Computed values

## tetragonal Nb5Te4 (I4/m)
DFT-PBEsol results
bulk modulus K: 103 GPa

## rhombohedral SrCa7N4H4 (R3m)
DFT-r2SCAN results
bulk modulus K: 57 GPa

## rhombohedral Zr6RuIn (R-3)
DFT-PBEsol results
bulk modulus K: 106 GPa

## orthorhombic CdHg3Se2S2 (Cmm2)
Stillinger-Weber (force field) results
bulk modulus K: 59 GPa

## monoclinic Zn2Ge2Sb3As (C2)
DFT-PBEsol results
bulk modulus K: 55 GPa

## Ca2PdPt5Al4 (Cmmm)
DFT-r2SCAN results
bulk modulus K: 141 GPa

## orthorhombic AlGaGeO5 (Cmc21)
MACE-MPA-0+D3(BJ) (machine-learned potential) results
bulk modulus K: 188 GPa

## FrLuS2 (R-3m)
HISS results
bulk modulus K: 48 GPa

## monoclinic Au3Ag4Sn2 (C2/m)
PET-OMAD-S (machine-learned potential) results
bulk modulus K: 103 GPa

## triclinic SrAs2Se2S2 (P1)
MACE-MPA-0 (machine-learned potential) results
bulk modulus K: 18 GPa

## HfNb2WC4 (Cm)
DFT-r2SCAN results
bulk modulus K: 311 GPa

## tetragonal Zr5Zn (P4/mmm)
DFT-PBEsol results
bulk modulus K: 100 GPa

## orthorhombic Rb2SSe2 (Cmc21)
PET-OMat-S (machine-learned potential) results
bulk modulus K: 11 GPa

## hexagonal Hf6CrSnPb (P-6)
PET-OMat-S (machine-learned potential) results
bulk modulus K: 100 GPa

## triclinic YRu4As10P2 (P1)
SevenNet-l3i5 (machine-learned potential) results
bulk modulus K: 125 GPa

## Ir2InGa (P4/mmm)
MACE-MPA-0 (machine-learned potential) results
bulk modulus K: 209 GPa